{"compound": "SiC7", "space_group": "P-42m", "system": "neutral H_i defect, biaxially strained by +0.8% in the (001) plane, cell of 32 atoms", "method": "mBJ", "net magnetic moment of the simulation cell (spin only) [μB]": 1, "maximum spin magnetic moment on a single atom [μB]": 0.399}
{"compound": "LuCu4Al8", "space_group": "Immm", "method": "r²SCAN", "density of states N(E) averaged over approximately EF ± 0.4 eV [states/eV per atom]": 0.252}
{"compound": "HfZr2N3", "space_group": "I4/mmm", "system": "Pb_Hf defect, substitution level 1/5", "method": "PBE", "a [angstrom]": 3.268, "c-axis lattice parameter [angstrom]": 13.90, "⟨d⟩ from the doped site to its 6 NNs [angstrom]": 2.491, "ΔV_atom/V_atom [%]": 3.270}
{"compound": "MnBiSbTe4", "space_group": "R3m", "method": "PET-OMat-S+D3(BJ) (machine-learned potential)", "polycrystalline shear modulus in the Voigt-Reuss-Hill approximation [GPa]": 18.96, "modulus of elasticity (Hill average) [GPa]": 48.78, "elastic constant C11 [GPa]": 66.09, "elastic constant C12 [GPa]": 24.40, "elastic constant C13 [GPa]": 27.78, "elastic constant C33 [GPa]": 51.95}
{"compound": "AlSb", "space_group": "Cmcm", "system": "(100) surface, 10.9 Å film", "method": "PBEsol", "surface formation energy [J/m²]": 0.52}
{"compound": "LaLuCO", "space_group": "R3m", "method": "MACE-MPA-0 (machine-learned potential)", "average volume per atom [Å3/atom]": 16.4}
{"compound": "TiTaW2", "space_group": "Pmmm", "system": "Sc_Ta defect, substitution level 1/8", "method": "PBEsol", "a [angstrom]": 3.172, "lattice constant b [angstrom]": 4.496, "c-axis lattice parameter [angstrom]": 4.524, "⟨d⟩ from the doped site to its 8 NNs [angstrom]": 2.786, "ΔV_atom/V_atom [%]": 0.409}
{"compound": "La3YO4I4", "space_group": "I4mm", "method": "vdW-DF-cx", "electron effective mass m* [m₀]": 0.92}
{"compound": "4H-SiC", "method": "HSE06@PBE", "theoretical Eg^dir [eV]": 4.413, "experimental value": "SiC (cubic, F-43m): smallest direct gap = 6.0 eV (300 K)"}
{"compound": "Hf3N4", "space_group": "I4_1/amd", "system": "In_Hf defect (4-fold site), substitution level 1/12", "method": "PBEsol", "a [angstrom]": 6.367, "c-axis lattice parameter [angstrom]": 9.015, "⟨d⟩ from the doped site to its 4 NNs [angstrom]": 2.146, "ΔV_atom/V_atom [%]": 0.789}
{"compound": "(010)-oriented NbVP2 surface", "space_group": "Imm2", "system": "8.2 Å thick film", "method": "PBE", "surface formation energy [J/m²]": 2.63}
{"compound": "(100)-oriented ZrTiGe2Si2 surface", "space_group": "C2", "system": "4.4 Å thick film", "method": "PBEsol", "vacuum work function [eV]": 4.16}